DFT results

* Ca3Ta2O8 (I41/a): r²SCAN clamped-ion dielectric permittivity ε(∞) 3.88, frequency of the lowest-lying optic mode at the zone centre 77 1/cm, highest phonon frequency at Γ with the non-analytical term correction 840 1/cm
* AZTS (Ag₂ZnSnS₄) (I-42m, No. 121): HSE clamped-ion dielectric permittivity ε(∞) 5.93, frequency of the lowest-lying optic mode at the zone centre 50 1/cm, highest phonon frequency at Γ with the non-analytical term correction 363 1/cm
* TbAgTe₂ (P-42₁m, No. 113): r2SCANh clamped-ion dielectric permittivity ε(∞) 9.00, frequency of the lowest-lying optic mode at the zone centre 40 1/cm, highest phonon frequency at Γ with the non-analytical term correction 168 1/cm
* GeSi7 (R-3m): r²SCAN clamped-ion dielectric permittivity ε(∞) 12.04, frequency of the lowest-lying optic mode at the zone centre 92 1/cm, highest phonon frequency at Γ with the non-analytical term correction 508 1/cm
* CuZn2GaTe4 (I-42m): HSEsol clamped-ion dielectric permittivity ε(∞) 8.43, frequency of the lowest-lying optic mode at the zone centre 58 1/cm, highest phonon frequency at Γ with the non-analytical term correction 223 1/cm
* NaNbO2 (P63/mmc): r2SCANh clamped-ion dielectric permittivity ε(∞) 7.59, frequency of the lowest-lying optic mode at the zone centre 80 1/cm, highest phonon frequency at Γ with the non-analytical term correction 719 1/cm
* Ga2SiSe (I-42d): r2SCANh clamped-ion dielectric permittivity ε(∞) 10.26, frequency of the lowest-lying optic mode at the zone centre 75 1/cm, highest phonon frequency at Γ with the non-analytical term correction 424 1/cm
* CsNbSBr₄ (C2, No. 5): r²SCAN clamped-ion dielectric permittivity ε(∞) 3.70, frequency of the lowest-lying optic mode at the zone centre 38 1/cm, highest phonon frequency at Γ with the non-analytical term correction 544 1/cm